First-principles data

Calculations on GeI$_6$PbRb$_2$ (Fm-3m) with r2SCAN+rVV10 yield an energy separation between the two highest valence bands of 1.18 eV.
With GW (G0W0 from r2SCAN), we obtain for GaN$_3$Sr$_3$ (P6$_3$/m) a calculated smallest valence-to-conduction band separation at the same k-point of 1.53 eV, a renormalisation factor Z at the valence-band maximum of 0.71, a renormalisation factor Z at the conduction-band minimum of 0.78, a calculated E$_{gap}$ with SO coupling of 1.43 eV and a calculated smallest direct gap including spin–orbit coupling (SOC) of 1.53 eV.